Calculated properties

## ZrSe₂ (#186)
r2SCAN with spin–orbit coupling results
remark: The undoped crystal's own electrons and holes change the coefficient by 10 μV/K or more up to 10¹⁸ per cm³ at 600 K and up to 10¹⁹ at 900 K, and the second set's often at heavier doping and lower temperature too. Those values hang on the gap, and on giving electrons and holes the same relaxation time. r2SCAN usually makes a gap too narrow. HSE06 gives these bands a gap of 0.92 eV
undoped carriers of each sign (600 K): 4.7e+17 per cm³
undoped carriers of each sign (900 K): 6.5e+18 per cm³

## Ag₂ZrTeO₆ (#148), at 600 K
DFT (r2SCAN) results
cubic forces at classical thermal displacements percent of harmonic: 21
four phonon percent of heat carrying phonons scattering: 26
tunnelling percent of conductivity: 27

## Cu₂CdSiTeS₃ (#8)
DFT (r2SCAN) results
remark: signs depend on the cell's orientation
second-harmonic coefficient (d31): 30.2 pm/V
second-harmonic coefficient (d11): 19.4 pm/V
second-harmonic coefficient (d33): 18.3 pm/V
second-harmonic coefficient (d13): 14.1 pm/V
second-harmonic coefficient (d12): 5.27 pm/V
second-harmonic coefficient (d32): 2.15 pm/V

## Mg₂GaVN₄ (#31)
DFT (r2SCAN) results
nearest neighbours (V–N): 1.78 Å
nearest neighbours (Ga–N): 1.93 Å
nearest neighbours (Mg–N): 2.05 Å

## Ba₃AgBiO₆ (#167), at 300 K
DFT (r2SCAN) results
lattice thermal conductivity within one 100 nm grain (a): 1.1 W/(m K)
lattice thermal conductivity within one 100 nm grain (b): 1.1 W/(m K)
lattice thermal conductivity within one 100 nm grain (c): 1.6 W/(m K)

## RhGeSbO₆ (#163)
DFT (r2SCAN) results
remark: without LO-TO splitting
top optical phonon: 724 cm-1

## Y₃Mg₂TiS₈ (#166), at 600 K
DFT (r2SCAN) results
lattice thermal conductivity: 3.4 W/(m K)
isotopically pure lattice thermal conductivity: 3.4 W/(m K)
lattice thermal conductivity in 100 nm grains: 2.2 W/(m K)
lattice thermal diffusivity: 2.0 mm²/s
isochoric heat capacity: 1.72 MJ/(m³ K)
heat capacity weighted anharmonic linewidth percent of frequency: 3.1

## AgCuIn2S4 (I-4), electrons
HSE06 with spin–orbit coupling results
highest power factor over relaxation time (300 K): 1.5 ×10¹⁰ W/(m K² s)
highest power factor over relaxation time (600 K): 4.2 ×10¹⁰ W/(m K² s)
highest power factor over relaxation time (900 K): 7.5 ×10¹⁰ W/(m K² s)

## CaGe(PO₄)₂ (#12)
DFT (r2SCAN) results
strongest infrared line: 943 cm-1
strongest infrared line's intensity: 2235 km/mol
total infrared intensity: 9067 km/mol
highest polar longitudinal frequency: 1238 cm-1

## Y₄AgBiS₈ (#160)
r2SCAN+rVV10 results
remark: without LO-TO splitting
top optical phonon: 347 cm-1

## Th(SO₄)(OH)₂ (#62)
DFT (r2SCAN) results
rms displacement along one axis at 0 K (Th): 0.030 Å
rms displacement along one axis at 0 K (H): 0.154 Å
rms displacement along one axis at 0 K (S): 0.041 Å
rms displacement along one axis at 0 K (O): 0.066 Å

## Ti₂Pt₂InBi (#122), at 300 K
DFT (r2SCAN) results
median free path (heat carriers): 130 nm
median speed (heat carriers): 2.0 km/s
median lifetime (heat carriers): 45 ps

## ZnInON (#29)
DFT (r2SCAN) results
strongest infrared line: 413 cm-1
strongest infrared line's intensity: 803 km/mol
total infrared intensity: 2951 km/mol
highest polar longitudinal frequency: 615 cm-1

## Sr₂Bi₂O₇ (#74)
DFT (r2SCAN) results
highest phonon frequency: 688 cm-1
mean phonon frequency: 293 cm-1
Debye temperature of the mean phonon frequency: 563 K
widest phonon gap: 49 cm-1
zero point energy: 54.6 meV/atom
isochoric specific heat at 298 K: 0.320 J/(g K)

## Sr₂MnHfS₅ (#36)
r2SCAN and PBEsol+U results
static permittivity: 22.3

## AgGa2AsSe2 (I-4m2)
r2SCAN+rVV10 and r2SCAN results
electron Frohlich coupling: 0.139
electron polaron binding: 3.6 meV
electron polaron mass: 0.065 m_e
hole Frohlich coupling: 0.376
hole polaron binding: 9.8 meV
hole polaron mass: 0.61 m_e

## Cu₂InAlS₄ (#82)
DFT (r2SCAN) results
strongest Raman line: 302 cm-1
strongest Raman line percent of area: 61
strongest Raman line efficiency: 6700 ×10⁻⁹ per cm per sr
total Raman efficiency: 11000 ×10⁻⁹ per cm per sr
mean electronic permittivity: 6.92

## MoRu₃ (#194)
DFT (r2SCAN) results
remark: without LO-TO splitting
top optical phonon: 237 cm-1

## Zr₂CS MAX phase
DFT (r2SCAN) results
plasma energy: 3.3 eV
root mean square Fermi speed: 0.62 ×10⁶ m/s
states of both spins at Fermi level: 0.17 per eV per atom
electron phonon coupling lambda: 0.16
transport electron phonon coupling: 0.17
phonon energy below which half of the transport coupling lies: 28 meV

## Fe₂Se₃S (#6), at 300 K
DFT (r2SCAN) results
frequency below which heat is carried (50%): 108 cm-1
frequency below which heat is carried (90%): 201 cm-1

## rhombohedral BaCN₂
DFT (r2SCAN) results
remark: has imaginary modes
most imaginary phonon frequency: -33 cm-1
highest phonon frequency: 2090 cm-1
highest longitudinal phonon frequency at gamma: 2090 cm-1

## olivine Mg₂GeO₄
DFT (r2SCAN) results
energy above hull: 18 meV/atom
cohesive energy: 5.22 eV/atom
density: 4.04 g/cm³
observed: density 4.029 g/cm³ (olivine, single crystal, 298 K)

## Zr₃O (#182), at 300 K
DFT (r2SCAN) results
remark: metallic, and in good metals electrons carry most of the heat; the lattice part leaves out scattering by electrons, so may be too high
electronic thermal conductivity by Wiedemann Franz at 300 K: 6.6 W/(m K)
lattice thermal conductivity: 11 W/(m K)
isotopically pure lattice thermal conductivity: 13 W/(m K)
lattice thermal conductivity in 100 nm grains: 7.7 W/(m K)
lattice thermal diffusivity: 5.6 mm²/s
isochoric heat capacity: 2.06 MJ/(m³ K)
heat capacity weighted anharmonic linewidth percent of frequency: 0.52

## Ca₃Sc₂Ge₃O₁₂ (#230)
DFT (r2SCAN) results
highest polar longitudinal frequency: 806 cm-1